Computed values

bare (110)-oriented In0.5Ga0.5As surface, recoil ejection of As from the surface, out-of-plane outward kick to As, surface bonds 2 As-Ga and 1 As-In, 0.18 Å below the highest atom, 1.46 nm² cell, T 0 K
functional: r2SCAN molecular dynamics
remark: not checked against measurements
outward kinetic energy left to the As once it has escaped (estimated after a recoil of 7.593 eV): 0.41 eV
outward kinetic energy left to the As once it has escaped (estimated after a recoil of 8.011 eV): 1.08 eV